An O atom (bonded to 1 In and 3 Zn; 3.50 Å from the defect) at an O vacancy (charge +2; the missing O was bonded to 5 Zn; nearest metals Zn at 2.0 Å, Zn at 2.1 Å, Zn at 2.1 Å, Zn at 2.5 Å and Zn at 2.5 Å) in amorphous In-Zn-O with In:Zn = 1:2 was studied in HSE06 on r2SCAN geometries (remark: such values missed their lab check; a learned potential made the glass; includes a lasting rearrangement of the glass), where its quadrupole coupling C_Q of ¹⁷O equals 2.00 MHz. Ta(NtBu)(NEt2)3 adsorbed on fluorinated β-Ga2O3(010), with 2.9 terminal F and 8.7 bridging F per nm² (0.49 intact molecules per nm²) was studied in ωB97M-V//r2SCAN+rVV10 (remark: not checked against measurements; the surface is metastable, as it has a lower form), where its adsorption energy (negative if bound) equals -3.31 eV. An O atom (bonded to 1 In and 2 Ga; 3.03 Å from the defect) at an O vacancy holding two H (charge 0; as two H on metals; the missing O was bonded to 2 In, 1 Ga and 1 Zn; nearest metals Zn at 1.7 Å, Ga at 2.0 Å, In at 2.8 Å, In at 2.8 Å and In at 3.2 Å) in amorphous In-Ga-Zn oxide (In:Ga:Zn = 3:2:1) was studied in r²SCAN (remark: not checked against measurements; a learned potential made the glass; includes a lasting rearrangement of the glass; with the core hole its sign may differ), where its initial-state O 1s binding-energy shift (relative to its element's mean in the defect-free film) equals 0.21 eV and its initial-state O 1s binding-energy shift (relative to the same atom without the defect) equals 0.13 eV. The titanium-nitrogen pair (Ti(Mg)–N(O)) in periclase (magnesia) (charge -1, spin 1, about C2 symmetry, nucleus: O with 5 Mg at 2.03 to 2.14 Å and 1 Ti at 2.19 Å, 2.19 Å from the atom with the most spin, mean of 2 alike) was studied in DD-PBE0 on HSE06 geometries, where its isotropic ¹⁷O hyperfine coupling a equals 0.77 MHz, its axial ¹⁷O hyperfine coupling b (A∥ = a + 2b) equals -1.47 MHz, its quadrupole coupling eQVzz/h of ¹⁷O equals -0.23 MHz and its net spin on the atom (in its Voronoi cell) equals 0.040 electrons. Within rev-vdW-DF2, an ordered monolayer of the phosphonic acid C6H7O3P (R-PO(OH)2 → RPO3H* + ½ H2, R = phenyl) on pristine (111) facet of Rh (4.02 × 10¹⁴ molecules/cm², 2 per cell) (remark: this kind of calculation missed its lab check) is found to have a monolayer thickness (from the uncoated surface's top atom to the molecules', not counting H) of 6.9 Å. Within ωB97M-V/SMD//B3LYP-D4 with 12 explicit outer waters, the aqueous equilibrium [WO3(H3SiO4)]⁻ + H4SiO4 + H2O ⇌ [WO2(H3SiO4)2(OH)(H2O)]⁻ (ligand, in any protonation state: silicate) (remark: not checked against measurements, and ωB97M-V/SMD's mean absolute error on binding constants is 2.5 log units) is found to have a log10 of the equilibrium constant at 25 °C of -0.5 and a standard Gibbs energy of reaction at 25 °C of 3.0 kJ/mol. Within rev-vdW-DF2, the band of the Ga-O stretch of OH bonded to Ga (the higher in wavenumber of 2 such; one mode per cell) at the reacting site before the step O-HfCl3* + H2O → O-HfCl2(OH)* + HCl (earlier: HfCl4 binds at O-H and loses Cl as HCl) on OH-terminated amorphous InGaZnO₄ (6.9 OH nm⁻²) (simulation cell of 1.2 nm²) (remark: not checked against measurements; one small patch, and a learned potential made the glass; other bonds also changed, which the equation doesn't show) is found to have an infrared intensity (per cell, field normal to the surface) of 7.1 km/mol. A loss peak (mostly the C-C stretch of CH3 bonded to C) in the infrared difference spectrum (after less before, reacting groups only, field normal to the surface, 20 cm-1 line width) of the step N-Hf(NH2)(NEtMe)2* + NH3 → N-Hf(NH2)2(NEtMe)* + HNEtMe (earlier: Hf(NEtMe)4 binds at N-H and loses NEtMe as HNEtMe, then NH3 replaces the grafted group's NEtMe with NH2, releasing HNEtMe) on NH₂/NH-terminated β-Si₃N₄(0001) (6.0 NH₂ nm⁻², 6.0 NH nm⁻²) (simulation cell of 1.5 nm²) was studied in r2SCAN+rVV10 (remark: such values missed their lab check in r2SCAN+rVV10; the product may have lower forms), where its harmonic wavenumber equals 1064 cm-1. Within r²SCAN, the nitrogen interstitial in hexagonal AlTi₂C (P6₃/mmc) (lowest-energy site, N coordinated by 3 Al and 2 Ti, N from NH₃ with H₂ as by-product) (remark: not checked against measurements) is found to have a solution energy (without zero-point energy) of -0.46 eV and a solution energy (with zero-point energy) of -0.88 eV. AlH(CH₃) at Al-terminated TiAl(110) (γ phase) precovered by 7.3 Br per nm² (A = 1.37 nm²) was studied in rev-vdW-DF2 (remark: this method missed its lab check on clean surfaces; the surface itself rearranges; the layer rearranges into a lower form than its reference; an adsorbed state may be short-lived; the layer has a lower arrangement that the search missed; may include a further rebuilding of the surface), where its formation energy (against Al(s) and CH4(g)) equals -0.28 eV and its change in adsorption energy from the clean surface (positive if weaker) equals 0.02 eV. an O vacancy near the SiO₂/strained-Si₀.₅Ge₀.₅(001) interface, strain set by Si (0.4 Å inside amorphous SiO₂ from interface 1, site coordinated by 2 Si, Fermi level at the valence band maximum of Si₀.₅Ge₀.₅, relative to O₂ molecules) was studied in r²SCAN (remark: one site in one model; not checked against measurements), where its formation energy (charge +2) equals 8.51 eV, its formation energy (charge +1) equals 8.15 eV and its formation energy (charge 0) equals 5.03 eV. Within r²SCAN, a Ga atom (with a share of the trapped electrons; neighbours O at 1.90, 1.93 and 1.94 Å; nearest metal Ga at 2.62 Å; 1.71 Å from the defect) at an O vacancy with one H 2.3 Å away (charge -1; as H on metal; the missing O was bonded to 1 In and 3 Ga; the metals nearest to the vacant site are Ga at 1.6 Å, Ga at 1.7 Å, Ga at 2.3 Å, In at 2.7 Å and Ga at 3.3 Å) in amorphous In-Ga-O with In:Ga = 1:2 (remark: not checked against measurements; a learned potential made the glass; metals trap two of the electrons, and in HSE06 such forms are almost never as stable as charge +1; without the cell's charged background, about 0.2 eV higher per unit of positive charge; with the core hole its sign may differ) is found to have an initial-state Ga 1s binding-energy shift (relative to its element's mean in the defect-free film) of 0.30 eV and an initial-state Ga 1s binding-energy shift (relative to the same atom without the defect) of 0.02 eV. The vacancy-nitrogen pair (V(Se)–N(Se)) in 2H-tungsten diselenide (2H polytype, at the measured lattice, charge 0, C1 but nearly C3v symmetry, local vibrational mode: the 3rd highest of 3) was studied in HSE06, where its harmonic wavenumber equals 448 cm-1. Within r2SCAN on r2SCAN+rVV10 geometries, a surface Hf atom (bonded to 6 O, and to Cl of the adsorbate; 3.2 Å below the adsorbate-free surface's top heavy atom; one of 2 alike) beside reacted WCl6 (split into Cl5W (on Hf and O) and Cl (on Hf)) on amorphous HfO2 with 6.7 OH per nm² (coverage 0.84 per nm²) (remark: one small patch, and a learned potential made the glass; other products may be lower) is found to have a Bader charge of Hf (ground state) of 2.64 e and a Bader charge of Hf (with the core hole, counting its charge) of 2.77 e. Within harmonic transition-state theory on optB88-vdW//rev-vdW-DF2, the reaction MoCp(CO)2(NO)* → Mo(cyclo[CCHCHCHCH])(CO)2(NO)* + H* on Mo(110) precovered with 6.8 O per nm² (1.75 nm² cell) (remark: the same calculation in rev-vdW-DF2 missed its lab check on clean surfaces' barriers; the barrier may be too high, as the path starts above the reactants' lowest state; may be too fast, as any rise to the separated fragments isn't counted) is found to have a log10 of the reaction probability per collision from the gas (300 °C, if the layer doesn't block it) of 0.0. Within PBEsol on r2SCAN+rVV10 geometries, a freestanding anatase (I41/amd) TiO₂ (101) slab with 6 cation layers (2×1 cell, bare, La–F codoped (1 La for Ti, 1 F for O) per 39 Å² cell, dopants in the outermost cation layer) (remark: not checked against measurements) is found to have a solution energy (taking up hexagonal La2O3 and HF and giving off rutile TiO2 and H2O) of -0.689 eV per La and a change on doping in the vacuum-level step (face near the dopants minus far face) of -1.93 eV.